Simulation summary

Formula & Space group & System & Method & Remark & Isotropic ²⁷Al hyperfine coupling a [MHz] & Axial ²⁷Al hyperfine coupling b (A∥ = a + 2b) [MHz] \\
\hline
theta-Al$_2$O$_3$ & - & Al vacancy defect (Vac$_{Al}$), charge +2, spin 3/2, on the Al site with 4 O at a mean 1.77 Å, about C1 symmetry, nucleus: Al with 6 O at 1.78 to 2.10 Å, part of the defect, 3.49 Å from the atom with the most spin & r²SCAN on HSE06 geometries & a lower, rearranged state exists; the state is in doubt; the ground state is unsure; the isotropic part lacks core polarization & -9.62 & 0.38 \\
wurtzite AlN & No. 186 & complex of an Al vacancy defect and a H interstitial (Vac$_{Al}$–H$_{i}$), charge -1, spin 1/2, about Cs symmetry, nucleus: Al with 4 N at 1.87 to 1.93 Å, 1.87 Å from the atom with the most spin, mean of 2 alike & PBEsol on HSE06 geometries & the isotropic part lacks core polarization & -19.4 & 0.68 \\